DFT results

Ba3Ag11 (space group Immm) / r2SCAN / 400–700 nm absorption cross section per volume of a sphere in water in the small-particle limit 34 μm²/μm³ / 700–1350 nm absorption cross section per volume of a sphere in water in the small-particle limit 5.4 μm²/μm³
HfZrO (space group P2_1/c) / r2SCAN / 400–700 nm absorption cross section per volume of a sphere in water in the small-particle limit 15 μm²/μm³ / 700–1350 nm absorption cross section per volume of a sphere in water in the small-particle limit 5.6 μm²/μm³